We ran DD-r²SCAN on a Se_O center in bixbyite indium oxide (M_tot = 1 μ_B at q = +3, M_tot = 0 μ_B at q = +2, metastable state at q = +2) (remark: it has rearranged away from the named sites; one charge is never the lowest (negative U); such values missed their lab check) and found that its vertical emission energy for recombination of a conduction band electron with the defect in charge state +3 is 0.59 eV and its E_opt (vertical), electron photoionization to the conduction band from charge +2 is 3.09 eV.